- H-terminated Si(110) (one H per top Si atom) with 7.2 H per nm² replaced by I, removal of one surface atom as SiI(g), 1.25 nm^2 surface supercell: r2SCAN+rVV10 (remark: not checked against measurements; a rebuilt layer, which a real surface needn't reach; an upper bound) minimum removal energy over the sites sampled, any ligands coming from the surface 5.23 eV
- H-covered 4H-SiC(0001) face (H:Si = 1:1 in the top layer) after 12.2 H per nm² are replaced by Cl, removal of one surface atom as SiCl(g), 0.98 nm^2 surface supercell: HSE06//r2SCAN+rVV10 (remark: not checked against measurements; a rebuilt layer, which a real surface needn't reach; an upper bound; on the hexagonally stacked one of this polytype's two terraces) minimum removal energy over the sites sampled, any ligands coming from the surface 8.05 eV
- germanium (100)-(2×1) with a single hydrogen on each dimer atom, after adsorbing 4.7 HCl per square nanometre, removal of one surface atom as GeCl4(g), 1.28 nm^2 surface supercell: HSE06//r2SCAN+rVV10 (remark: not checked against measurements; a rebuilt layer, which a real surface needn't reach; an upper bound) minimum removal energy over the sites sampled, any ligands coming from the surface 2.08 eV